We ran LAK on Al replacing Hf in the TiN(001)/m-HfO2(010)/TiN(001) MIM stack (in monoclinic HfO2, 8.5 Å from the outermost electrode layer at interface 1, site with 7 O nearest neighbours, areal density 9.4×10¹³ cm⁻²) (remark: one site in one model) and found that its charge state q(EF = EF,electrode) is -1 e, its Bader electrons gained by the electrode from the defect is -0.47 and its Q_Bader(Al) is 2.60 e.